Simulation summary

Calculations on perovskite lanthanum lutetium oxide (+1% uniaxial strain along [001]) with DFT-PBEsol yield a maximum first-shell bond length around lutetium of 2.220 angstrom.

With DFT-PBEsol, we obtain for LuAP (LuAlO3) [R3c] (-0.8% biaxial strain in the (0001) plane) (remark: doubtful) a maximum first-shell bond length around lutetium of 2.383 angstrom.

Calculations on La1 Lu2 O6 Y1 [Pm] (-2% uniaxial strain along [100]) with DFT-r2SCAN (remark: doubtful: the result may have an error that comes from the set-up or the analysis) yield a maximum first-shell bond length around lutetium of 2.530 angstrom.

With DFT-PBEsol, we obtain for In1 Lu1 Ni2 Y1 [Amm2] (+1% biaxial strain in the (100) plane) a maximum first-shell bond length around lutetium of 2.848 angstrom and an εzz (z normal to the (100) plane) of -1.015 %.

Calculations on Lu1 O8 Sc1 Ta2 [Cm] (-3% uniaxial strain along [100]) with DFT-r2SCAN yield a maximum first-shell bond length around lutetium of 2.438 angstrom and an average transverse strain of 0.889 %.

Calculations on As1 Ga1 Lu1 P1 [Pmm2] (-0.8% biaxial strain in the (010) plane) with DFT-PBEsol yield a maximum first-shell bond length around lutetium of 2.683 angstrom and an εzz (z normal to the (010) plane) of 0.749 %.

With DFT-PBE, we obtain for La2YLuO6 [Pm] (-1.6% biaxial strain in the (100) plane) a maximum first-shell bond length around lutetium of 2.659 angstrom and an εzz (z normal to the (100) plane) of 1.776 %.

Calculations on M'-lutetium tantalate [P2/c] (+1% uniaxial strain along [010]) with DFT-PBEsol yield a maximum first-shell bond length around lutetium of 2.541 angstrom and an average transverse strain of -0.189 %.

Calculations on LuVHg [Fmm2] (-2% biaxial strain in the (010) plane) with DFT-PBEsol yield a maximum first-shell bond length around lutetium of 3.499 angstrom and an εzz (z normal to the (010) plane) of 0.971 %.

Calculations on LuScSi2O7 [C2] (-2.25% uniaxial strain along [100]) with DFT-PBE yield a maximum first-shell bond length around lutetium of 2.290 angstrom and an average transverse strain of 0.752 %.